Computed values

| Formula | Symmetry | System | Theory | Remark | Result |
|---|---|---|---|---|---|
| In3Se | R-3m | (10-10) surface, 6.8 Å film | HISS | doubtful: it includes the strain energy of another functional's geometry | specific surface energy 0.29 J m⁻² |
| ordered Hf₀.₂₅Zr₀.₇₅ | Pmm2, no. 25 | neutral Hf on the Zr site (HfZr) (site 2 of 3), 32-atom cell | r2SCAN | - | DOS near E_F (about ±0.4 eV) 0.964 states/eV per atom |
| PtZr₃N | Cmcm, no. 63 | neutral vacant Zr site (VZr) (14-fold site), 30-atom cell, from the pure elements | HSE06 | doubtful: it includes the strain energy of another functional's geometry | energy of formation 4.30 eV |
| RuHfPb₂O₆ | I4/m, no. 87 | (100) slab, 11.3 Å film | PBEsol | - | work function φ 4.65 eV |
| Nb₂TiN₃ | P6̄m2, no. 187 | C replacing N (CN) (next to 6 Nb), 1 in 12 | r2SCAN | - | DOS near E_F (about ±0.4 eV) 0.493 states/eV per atom |
| Ni7In3 | C2/m | (100) surface, 13.0 Å film | PBEsol | - | DOS near E_F (about ±0.2 eV) 1.087 states/eV per atom |
| CoZrC | P6̄2m, no. 189 | (101̄0) slab, 5.1 Å film | r2SCAN+SOC | - | DOS near E_F (about ±0.2 eV) 0.463 states/eV per atom; largest local magnetic moment (spin contribution) 1.619 μB; maximum absolute m_orb over all atomic sites 0.065 μB |
| Ti₃CN₂ | Cmcm, no. 63 | - | r2SCAN+rVV10 | - | formation energy from the elements -1.74 eV atom⁻¹ |
| Hf6Fe5Ni | Immm | (001) surface, 6.6 Å film | PBEsol | - | average distance from each atom to its closest neighbor 2.617 Å; film thickness (nucleus to nucleus) 4.471 Å; smallest interatomic separation 2.542 Å |
| Cu₂RhTa | I4̄m2, no. 119 | neutral vacant Ta site (VTa), 36-atom cell, from the pure elements | PBEsol | - | energy of formation 1.70 eV |
| NiPt₂Ti₃Si₃ | Imm2, no. 44 | (100) slab, 8.1 Å film | r2SCAN+rVV10 | - | work function φ 4.23 eV |
| LaIr2Al3 | Cmcm | - | PBEsol | without LO-TO splitting | highest optical phonon frequency at Γ 468 cm^-1 |
| CaLi₄Sb₂ | R3̄m, no. 166 | (112̄0) slab, 9.3 Å film | r2SCAN | - | theoretical E_gap 1.42 eV |
| Zr4CuGa | P4/mcc | (101) surface, 8.1 Å film | optB88-vdW | - | DOS near E_F (about ±0.2 eV) 1.100 states/eV per atom |
| MoNb₂Se₄Te₂ | P3m1, no. 156 | Ta replacing Nb (TaNb) (site 2 of 2), 25% Ta | LDA | - | DOS near E_F (about ±0.4 eV) 0.661 states/eV per atom |
| InAlSe2 | R3m | (11-20) surface, 9.3 Å film | HISS | - | ionization potential 5.35 eV |